At the DFT (r2SCAN) level, MgNi$_{6}$As$_{4}$ [No. 187] shows a mean atomic volume of 13 Å3/atom.
At the DFT (r2SCAN) level, Au$_{7}$ZnAl$_{2}$ [No. 139] shows a mean atomic volume of 18 Å3/atom.